{"formula": "CH₃C(CH₃)NCH on Ni/Si-terminated NiSi(111)", "xc": "r2SCAN+rVV10//rev-vdW-DF2", "remark": "the same calculation in rev-vdW-DF2 missed its lab check", "formation energy (against CH4(g), NH3(g) and H2(g)) [eV]": 3.22}
{"formula": "low-density a-InGaZnO₄ (ρ = 4.75 g/cm³)", "case": "In atom (bonded to 5 O; 3.22 Å from the defect) at interstitial H (charge -1; as H on metal; nearest metals Ga at 1.7 Å, In at 2.0 Å, In at 2.4 Å, In at 3.2 Å and Ga at 3.4 Å)", "xc": "r2SCAN", "remark": "not checked against measurements; a learned potential made the glass; usually not the lowest form at this charge; without the cell's charged background, about 0.2 eV higher per unit of positive charge; with the core hole its sign may differ", "initial-state In 1s binding-energy shift (relative to its element's mean in the defect-free film) [eV]": -0.25, "initial-state In 1s binding-energy shift (relative to the same atom without the defect) [eV]": -0.12}
{"formula": "alpha-Al₂O₃", "sg": "R3̄c", "case": "He interstitial defect (Heᵢ), in the lowest form on its migration path", "xc": "r2SCAN", "remark": "not checked against measurements", "relaxation volume (charge 0) [Å³]": 3.0}
{"formula": "monoclinic HfO2", "sg": "P21/c", "case": "C on O's site next to interstitial H, charge -1, at a 4-fold site of O, C1 symmetry", "xc": "r2SCAN", "bond length C-H (at the defect) [Å]": 1.107, "net spin moment [μB]": 0}
{"formula": "Si(001)-2×1 with adsorbed H on all spectator sites", "case": "band of the symmetric Si-H stretch of SiH3 bonded to Si (2 modes per cell) at the reacting site after the step Si2H6(g) → SiH3* + SiH3* (at the two atoms of one dimer (bare Si and bare Si)), 2.4 nm² cell", "xc": "rev-vdW-DF2", "remark": "the product may have lower forms", "harmonic wavenumber (intensity-weighted mean) [cm-1]": 2126}
{"formula": "the aqueous cleavage of the Si-N bond of Si(NH2)3-NHCH3 (a cluster model of SiCN) by OH⁻", "case": "3 further explicit waters, etchant at 1 mol/L, associative path", "xc": "LC-ωPBE-D3(BJ)/SMD//B3LYP-D4", "remark": "this method missed its lab check; the change with temperature is unreliable; ωB97M-V's Si-N barriers are far below those from measured etch rates", "log10 of the Eyring rate per bond in s⁻¹ (80 °C, 1 mol/L of etchant)": -1.0}
{"formula": "HfI₄ adsorbed on an amorphous SiO₂ surface carrying 4.1 F per nm²", "case": "coverage 0.69 per nm², intact", "xc": "r2SCAN+rVV10", "remark": "one small patch, and a learned potential made the glass; the surface is metastable, as it has a lower form", "net Bader charge on the adsorbate [e]": 0.08, "vacuum level shift on adsorption [eV]": -0.05}
{"formula": "zincblende GaAs", "sg": "F4̄3m", "case": "Ca-on-Ga substitution (Ca_{Ga}), charge -1, no free-carrier scattering, 1e20 defects/cm³", "xc": "HSE06 (partly with r2SCAN force constants) + T-matrix and Boltzmann transport", "remark": "the same calculation in r2SCAN missed its lab check on dopants that give free carriers; from a small supercell, whose images affect the defect strongly", "lattice thermal conductivity at 300 K (with only the defect's mass change) [W/(m K)]": 42.7}
{"formula": "gas-phase reaction InH2(OSiMe3) → InH2 + OSiMe3", "xc": "a collision-limit estimate on CCSD(T)//PBE0-D3(BJ)", "remark": "not checked against measurements", "log10 of an upper bound on the high-pressure rate constant in s⁻¹ (200 °C)": -27.3, "log10 of an upper bound on the high-pressure rate constant in s⁻¹ (300 °C)": -19.3, "log10 of an upper bound on the high-pressure rate constant in s⁻¹ (400 °C)": -13.7}
{"formula": "elementary step Al(N(CH₃)₂)3Cl* → Al(N(CH₃)₂)2Cl* + N(CH₃)₂* over the Al–Ni-terminated (110) surface of NiAl", "xc": "harmonic transition-state theory on r2SCAN+rVV10//rev-vdW-DF2", "remark": "the same calculation in rev-vdW-DF2 missed its lab check on barriers", "log10 of the forward rate constant in s⁻¹ (200 °C)": 11.5, "log10 of the forward rate constant in s⁻¹ (300 °C)": 11.7, "log10 of the forward rate constant in s⁻¹ (400 °C)": 11.9, "log10 of the backward rate constant in s⁻¹ (300 °C, per site at unit coverages)": 5.4}
{"formula": "sinoite (Si₂N₂O)", "case": "Al-on-Si substitution (Al_{Si}), charge +1, spin 1, about C1 symmetry, nucleus: Si with 1 O at 1.60 Å and 3 N at 1.70 to 1.77 Å, 1.77 Å from the atom with the most spin, mean of 2 alike", "xc": "DD-PBE0 on HSE06 geometries", "remark": "the isotropic part lacks core polarization", "isotropic ²⁹Si hyperfine coupling a [MHz]": 12.8, "axial ²⁹Si hyperfine coupling b (A∥ = a + 2b) [MHz]": -0.15}
{"formula": "Co(CH3C(O)CHC(CH2)O)(acac) adsorbed on Co(0001)", "case": "acac: acetylacetonate", "xc": "rev-vdW-DF2", "shortest bond from adsorbate Co to surface Co [Å]": 2.39, "shortest bond from adsorbate C to surface Co [Å]": 2.05, "shortest bond from adsorbate O to surface Co [Å]": 2.02, "longest C-C bond length within the adsorbate [Å]": 1.51, "longest Co-O bond length within the adsorbate [Å]": 1.89, "longest C-O bond length within the adsorbate [Å]": 1.36}
{"formula": "substrate-free ZrO₂ film with a thickness of 6 cation layers, cut parallel to the (010) plane of the polar Pca21 crystal", "case": "polar axis c, with 2 H2O taken up on each face per 27 Å² cell", "xc": "r2SCAN on r2SCAN+rVV10 geometries", "remark": "the same calculation in r2SCAN+rVV10 missed its lab check", "surface energy (mean of both faces, relative to the crystal and free H2O at 0 K) [J/m2]": -0.2, "energy change from the bare film (per H2O taken up, negative if favorable) [eV]": -1.694}
{"formula": "amorphous 3:1:2 indium-gallium-zinc oxide", "case": "O atom (bonded to 3 In and 1 Zn; 3.77 Å from the defect) at an O vacancy (charge +2; the missing O was bonded to 4 In; nearest metals In at 2.0 Å, In at 2.3 Å, In at 2.4 Å, In at 2.4 Å and Ga at 3.3 Å)", "xc": "HSE06 on r2SCAN geometries", "remark": "such values missed their lab check; a learned potential made the glass; includes a lasting rearrangement of the glass", "quadrupole coupling C_Q of ¹⁷O [MHz]": -2.46}
{"formula": "short-circuited Ir(111)/HfO₂(111)/Ir(111) capacitor with the film in the ferroelectric Pca2_1 phase", "case": "6 cation planes thick, fcc Ir strained to fit the film, abrupt single-domain model, polarization counted from cubic fluorite, at the interface that the polarization points away from", "xc": "r2SCAN+rVV10", "remark": "not checked against measurements", "distance from the film's outermost cations to the electrode's first plane [Å]": 2.97, "buckling of the electrode's first plane [Å]": 0.14, "Bader charge of the nearer half of the electrode [e/nm²]": 0.69, "mean Bader charge of the film's outermost O [e]": -1.21, "greatest height of the film's O beyond its outermost cations [Å]": 1.03}
{"formula": "(001) silicon with a SiO₂ overlayer", "case": "Si dangling bond (backed by three Si, a model of the Pb1 centre) near the interface, 0.6 Å into the Si from interface 2, total charge +1, reaction: Si-H → bare Si + H in a nearby bond", "xc": "r2SCAN", "remark": "one path at one site in one model; only H's modes are counted; the same calculation in HSE06 missed its lab check", "zero-point correction to the forward barrier (with hydrogen) [eV]": -0.066, "zero-point correction to the forward barrier (with deuterium) [eV]": -0.047, "zero-point correction to the reverse barrier (with hydrogen) [eV]": -0.065, "zero-point correction to the reverse barrier (with deuterium) [eV]": -0.046, "zero-point correction to the reaction energy (with hydrogen) [eV]": -0.002, "zero-point correction to the reaction energy (with deuterium) [eV]": -0.001}
{"formula": "wurtzite GaN", "sg": "P63mc", "case": "F on N's site, net spin 1 μB at charge +1 and 0 μB at charge 0", "xc": "r2SCAN", "remark": "one charge is never the lowest (negative U); such values missed their lab check", "relaxation energy (charge +1, from the geometry of charge 0) [eV]": 1.18, "Huang Rhys factor (charge +1, from the geometry of charge 0)": 62, "effective phonon energy (charge +1, along the +1/0 configuration coordinate) [meV]": 17, "relaxation energy (charge 0, from the geometry of charge +1) [eV]": 0.82, "Huang Rhys factor (charge 0, from the geometry of charge +1)": 31, "effective phonon energy (charge 0, along the +1/0 configuration coordinate) [meV]": 23}
{"formula": "one Cu atom on free-standing monolayer 1H-MoTe2 with two Te vacancies, one in each face and as close as they can be", "case": "where it lands", "xc": "r2SCAN+rVV10", "Bader charge of Cu [e]": 0.02, "Hirshfeld moment of Cu [μB]": 0.05, "net spin moment [μB]": 1, "shortest Cu-Mo distance [Å]": 2.58}
{"formula": "Al(C₂H₅)₃Br dissociation into Al(C₂H₅)₂Br and C₂H₅ on the Al-terminated (110) surface of γ-TiAl", "xc": "harmonic transition-state theory on rev-vdW-DF2", "remark": "this method missed its lab check on barriers; only an estimate, as no saddle converged; further bonds break past the saddle", "log10 of the forward rate constant in s⁻¹ (200 °C)": 8.1, "log10 of the forward rate constant in s⁻¹ (300 °C)": 8.9, "log10 of the forward rate constant in s⁻¹ (400 °C)": 9.5, "log10 of the backward rate constant in s⁻¹ (300 °C, per site at unit coverages)": 5.1}
{"formula": "the reaction MoO2Cl2* → MoO2Cl* + Cl* on Mo(321) precovered with 10.8 H per nm²", "case": "1.11 nm² cell", "xc": "rev-vdW-DF2", "remark": "this method missed its lab check on clean surfaces' barriers; a pose with a barely broken bond is lower; an adsorbed state may be short-lived; it may split as it lands; the layer rearranges into a higher form than its reference, and a lower one may exist", "activation barrier from the adsorbed reactant [eV]": 0.00}
{"formula": "rs-MgO (16-f.u. supercell, 4 Mg replaced with Be)", "case": "one quasi-random cell, (111) film clamped to the lattice of TiN, space group P1, pseudocubic axes a ≤ b ≤ c, single domain at 0 K and fixed strain", "xc": "r2SCAN+rVV10 with PBEsol's Born charges and ε∞", "remark": "not checked against measurements; for one orientation of the dopants; r2SCAN+rVV10 misses the rise in permittivity seen in real (Be,Mg)O films", "permittivity between fields of ±1 MV/cm (normal to the film)": 9.51, "polarization induced by 1 MV/cm (normal to the film) [μC/cm²]": 0.75, "energy density stored at 1 MV/cm (normal to the film) [J/cm³]": 0.38}
{"formula": "the aqueous cleavage of the Si-Si bond of Si(SiH3)(SnH3)(OH)-SiH3 (a cluster model of SiGeSn) by water", "case": "3 further explicit waters, in pure water, direct path with no adduct", "xc": "LC-ωPBE-D3(BJ)/SMD//B3LYP-D4", "remark": "this method missed its lab check", "Gibbs energy of the reactant complex relative to the separated reactants (25 °C) [kJ/mol]": 12.3, "Gibbs energy of the first transition state relative to the separated reactants (Si-O forms, Si-Si breaks and H transfer, 25 °C) [kJ/mol]": 129.1, "Gibbs energy of the intermediate relative to the separated reactants (with the bond broken and a new group on the center, 25 °C) [kJ/mol]": 110.9, "Gibbs energy of the second transition state relative to the separated reactants (2 H transfers, 25 °C) [kJ/mol]": 127.6, "Gibbs energy of the product complex relative to the separated reactants (25 °C) [kJ/mol]": -63.2}
{"formula": "gaseous PtBr2", "case": "name: platinum dibromide", "xc": "ωB97M-V//ωB97X-D3(BJ)", "Pt 5d share of the extra electron's orbital in the relaxed anion [%]": 67, "Br 4p share of the extra electron's orbital in the relaxed anion [%]": 32, "root-mean-square radius of the extra electron's orbital in the relaxed anion [Å]": 1.8}
{"formula": "substitutional defect Mn_Mo in an unsupported 2H-MoTe₂ sheet one monolayer thick", "xc": "dielectric-dependent range-separated hybrid r2SCAN", "remark": "such values missed their lab check", "transition level above valence band (+1/0) [eV]": 0.64, "transition level below conduction band (+1/0) [eV]": 1.26, "transition level relative to the vacuum level (+1/0) [eV]": -4.76, "transition level above valence band (0/-1) [eV]": 1.19, "transition level below conduction band (0/-1) [eV]": 0.71, "transition level relative to the vacuum level (0/-1) [eV]": -4.21}